Calculated properties

Formula	Symmetry	Case	Method	Result	measured
Fe2PtSi	F-43m	(111) surface	r²SCAN	surface energy per unit area 1.78 J/m2	-
hexagonal LaNi₂Zn₃	P6/mmm, hexagonal	(11-20) facet, no spin	r²SCAN	surface energy per unit area 1.24 J/m2	-
triclinic CuZn₁₉SnGe₁₉N₄₀	P1, triclinic	-	r²SCAN	mean atomic volume 11.4 A^3/atom	-
MnRuRh2GaSi	P3m1	(0001) surface	r²SCAN	CH₄ adsorption energy ΔE_ads in the molecular state from r2SCAN -0.14 eV	-
tetragonal LaMgZnTaO₆	P4₂/n, tetragonal	(111) facet	r²SCAN	surface energy per unit area 1.35 J/m2	-
trigonal bismuth selenide (Bi₂Se₃)	P-3c1, trigonal	-	rev-vdW-DF2	ρ 7.13 g/cm^3; energy above the convex hull of competing phases 16 meV/atom	Bi2Se3 (R-3m): density 7.51 g/cm³ (298 K)
triclinic FeNi₇N	P1, triclinic	-	r²SCAN	calculated band-gap energy 0.00 eV	-
yavapaiite-type BaTi(PO₄)₂	-	-	r²SCAN+rVV10	mean atomic volume 13.6 A^3/atom	-